DFT results

gas-phase oxidative-addition pathway from RhCl(CO) + CH₃OH to RhH(CH₃O)Cl(CO) / CCSD(T)//ωB97X-D3(BJ) (remark: the same calculation in ωB97M-V missed its lab check on activation energies; its basis overbinds saddles with such heavy atoms, so the barrier is probably too low) / ΔH‡ (298 K, triplet path, vs. separated reactants): 127.7 kJ/mol
gas-phase reaction Zn(vinyl)2 → ZnH(vinyl) + C2H2 / PBE0-D3(BJ) (remark: not checked against measurements) / one-step enthalpy of the transition state relative to the reactants at 298 K: 235.4 kJ/mol / ΔS‡ (298 K, 1 bar), one step: -7 J/(mol K)
gas-phase reaction RhF₆ + N₂H₄ → Rh(NH₂NH)F₅ + HF / PBE0-D3(BJ)//ωB97X-D3(BJ) (remark: the same calculation in ωB97M-V missed its lab check on activation energies) / enthalpy change from separated reactants to the quartet-path TS at 298 K: -170.6 kJ/mol
gas-phase reaction Al(N(CH3)2)2Cl → AlH(N(CH3)2)Cl + CH3NCH2 / PBE0-D3(BJ) (remark: the same calculation in ωB97M-V missed its lab check on main-group barriers; the saddle lies below the separated products) / Eyring activation enthalpy at 298 K (single step): 168.8 kJ/mol / entropy of activation at 298 K and 1 bar for a single step: 7 J/(mol K)
homogeneous gas-phase silylation step ScCl₃ + SiH₄ → Sc(SiH₃)Cl₂ + HCl / ωB97M-V//ωB97X-D3(BJ) (remark: not checked against measurements; the saddle lies below the separated products) / Δ‡H at 298 K (singlet PES, referenced to separated reactants): 159.3 kJ/mol
gas-phase reaction Hf(MeCp)2(CH3)2 + Si(OH)2(OSiH3)2 → Hf(OSi(OH)(OSiH3)2)(MeCp)(CH3)2 + MeCpH, second reactant: a molecular model of a geminal silanol; surface modeled: silica; MeCpH: 1-methylcyclopentadiene / PBE0-D3(BJ)//ωB97X-D3(BJ) (remark: not checked against measurements; part of the path wasn't followed, so the barrier may be higher) / Δ‡H at 298 K (singlet PES, referenced to separated reactants): 40.3 kJ/mol
gas-phase reaction SnMe3(OMe) → SnHMe3 + HCHO / PBE0-D3(BJ) (remark: not checked against measurements) / one-step enthalpy of the transition state relative to the reactants at 298 K: 205.3 kJ/mol / ΔS‡ (298 K, 1 bar), one step: -14 J/(mol K)
gas-phase reaction GaEt → GaH + C2H4 / ωB97M(2)//PBE0-D3(BJ) (remark: the same calculation in ωB97M-V missed its lab check; the saddle lies below the separated products) / one-step enthalpy of the transition state relative to the reactants at 298 K: 98.9 kJ/mol